First-principles data

Compound	Symmetry	Theory	Remark	Result
CaMgSi	F4̄3m, #216	HLE17	-	CBM effective mass 0.52 m_0
WAg3	Pmmm	optB86b-vdW	doubtful: it includes the strain energy of another functional's geometry	ΔE_f 0.56 eV per atom